First-principles data

r2SCAN run on ZnCdSn2O6 (space group R3) (remark: without LO-TO splitting) finished: ω_max(Γ) = 707 cm-1
r2SCAN run on monoclinic IrSnTe4 (space group C2/m, no. 12), +4.5% uniaxial strain along [001] (remark: without LO-TO splitting) finished: ω_max(Γ) = 164 cm-1
PBEsol run on ZnZrTa (space group Cmme) (remark: without LO-TO splitting) finished: ω_max(Γ) = 199 cm-1
r2SCAN run on Nb3Co2Cu (space group P-3m1), +2% uniaxial strain along [11-20] (remark: without LO-TO splitting) finished: ω_max(Γ) = 259 cm-1
PBEsol run on tetragonal GaAl2N3 (space group P4/nmm, no. 129) (remark: without LO-TO splitting) finished: ω_max(Γ) = 795 cm-1
PET-MAD-S 1.6 (machine-learned potential) run on ZrW3Ge2 (space group I4mm) (remark: doubtful: it relaxed to a cell whose proportions differ from the given one's by over 8%; without LO-TO splitting) finished: ω_max(Γ) = 284 cm-1
r2SCAN+D4 run on tetragonal Au2GaBS4 (space group I-4, no. 82) (remark: without LO-TO splitting) finished: ω_max(Γ) = 595 cm-1
PBEsol run on orthorhombic Ag2GeS2Te (space group Cmc21, no. 36), +4.5% shear strain between [010] and [001] (remark: without LO-TO splitting) finished: ω_max(Γ) = 384 cm-1
PBEsol run on NbMo6 (space group R-3m) (remark: without LO-TO splitting) finished: ω_max(Γ) = 245 cm-1
PBEsol run on hexagonal LiICl2 (space group P63/mmc, no. 194) (remark: without LO-TO splitting) finished: ω_max(Γ) = 299 cm-1
HISS run on monoclinic Cu2CdSiSeTe3 (space group Cm, no. 8), -1% uniaxial strain along [100] (remark: without LO-TO splitting) finished: ω_max(Γ) = 404 cm-1
HSE06 run on HfAgPtZn (space group I-4m2) (remark: without LO-TO splitting) finished: ω_max(Γ) = 152 cm-1